compound & symmetry & system & functional & remark & result \\
\hline
extra Co atom in OSG (SiCOH) with a CH3:Si ratio of 1:3 & - & q = +1, E$_{F}$ = E$_{g}$/2 above the VBM, average of the lowest-energy sites of all cells & HSE06 on r2SCAN geometries & not checked against measurements; the glass is a bond-switching model & solution energy (against a free Co atom) -1.56 eV \\
interstitially incorporated Ir in amorphous Nb$_{2}$O$_{5}$ & - & q = +1, E$_{F}$ = E$_{g}$/2 above the VBM, average of the lowest-energy sites of all cells & HSE06 on r2SCAN geometries & not checked against measurements; a learned potential made the glass; the glass settled further in some cells & solution energy (against a free Ir atom) -5.18 eV \\
hexagonal MoP & #187 & interstitial Cl atom, most stable position, Cl coordination: 3 Mo + 6 P, Cl source: Cl$_{2}$(g) & PBEsol on rescaled r2SCAN geometries & not checked against measurements & solution energy (without zero-point energy) 6.25 eV; solution energy (with zero-point energy from r2SCAN) 6.31 eV \\
hexagonal TaB$_{2}$ & #191 & Pt dopant on a B site & PBEsol on r2SCAN geometries & not checked against measurements & solution energy (against bulk Pt and bulk B) 2.01 eV \\
extra Sr atom in porous organosilicate dielectric (SiCOH) with 2 CH3 : 3 Si & - & q = +1, E$_{F}$ = E$_{g}$/2 above the VBM, average of the lowest-energy sites of all cells & DD-PBE0 on r2SCAN geometries & not checked against measurements; the glass is a bond-switching model & solution energy (against a free Sr atom) -2.63 eV \\
hexagonal MoC & #187 & Zn dopant on a Mo site, element-rich limits at μ$_{i}$ = μ$_{i}$(pure element) or where a vacancy formation energy reaches zero, other compounds neglected & PBEsol on r2SCAN geometries & not checked against measurements & solution energy (Mo-rich, Zn from bulk Zn) 4.28 eV; solution energy (C-rich, Zn from bulk Zn) 3.83 eV \\
cubic Ni$_{3}$Si & #221 & Li dopant on a Si site, element-rich limits at μ$_{i}$ = μ$_{i}$(pure element) or where a vacancy formation energy reaches zero, other compounds neglected & RPBE on r2SCAN geometries & not checked against measurements & solution energy (Ni-rich, Li from bulk Li) 0.10 eV; solution energy (Si-rich, Li from bulk Li) 1.80 eV \\
an extra Sn atom in amorphous MoN & - & relaxed from the largest voids, mean over sites & r2SCAN & not checked against measurements; a learned potential made the glass & solution energy (against bulk Sn) 1.51 eV \\
interstitially incorporated Hf in amorphous W$_{39}$Si$_{23}$N$_{38}$ & - & geometry-optimized from the largest cavities, site average & PBEsol on r2SCAN geometries & not checked against measurements; a learned potential made the glass; the glass settled further at some sites; an estimate, as the glass settled further at some sites & solution energy (against bulk Hf) -2.22 eV \\
orthorhombic MoN & #62 & Nb dopant on a Mo site & optB86b-vdW on r2SCAN geometries & not checked against measurements; the perfect host can distort, which makes this less sure & solution energy (against bulk Nb and bulk Mo) -1.17 eV \\
hexagonal Hf & #194 & interstitial Cl atom, lowest-energy site, Cl coordinated by 6 Hf, relative to gas-phase Cl$_{2}$ & r2SCAN & not checked against measurements & solution energy (without zero-point energy) -0.78 eV; solution energy (with zero-point energy) -0.74 eV \\
cubic RhAl & #221 & interstitial He atom, lowest-energy site, He coordinated by 1 Al and 1 Rh, relative to He gas & r2SCAN & not checked against measurements & solution energy (without zero-point energy) 5.55 eV; solution energy (with zero-point energy) 5.67 eV \\
Cr-atom interstitial in amorphous SiCN:H film material with hydrogen concentration of 39 at.% & - & q = +1, E$_{F}$ = E$_{g}$/2 above the VBM, average of the lowest-energy sites of all cells & r2SCAN+rVV10 on r2SCAN geometries & not checked against measurements; the glass is a bond-switching model & solution energy (against bulk Cr) 2.19 eV; solution energy (against a free Cr atom) -1.56 eV \\
hexagonal NbSi$_{2}$ & #180 & Bi dopant on a Nb site, element-rich limits at μ$_{i}$ = μ$_{i}$(pure element) or where a vacancy formation energy reaches zero, other compounds neglected & optB86b-vdW on r2SCAN geometries & not checked against measurements & solution energy (Nb-rich, Bi from bulk Bi) 6.08 eV; solution energy (Si-rich, Bi from bulk Bi) 4.48 eV \\
a-CaMgSi$_{2}$O$_{6}$ & - & one He atom, at the minimum-energy site of one simulation cell, centre 2.39 Å from the closest atom of the guest-free glass, closest contact He···Ca = 2.43 Å & rev-vdW-DF2 on r2SCAN+rVV10 geometries & not checked against measurements; a learned potential made the glass & solution energy (from the free gas, negative if bound) 0.12 eV \\
amorphous SnO2 & - & one Ne atom, at one cell's lowest site, centred 2.7 Å from the nearest atom of the undisturbed glass, closest contact Ne to O 2.73 Å & PBE0-D3(BJ) on r2SCAN+rVV10 geometries & not checked against measurements; a learned potential made the glass & solution energy (from the free gas, negative if bound) -0.02 eV \\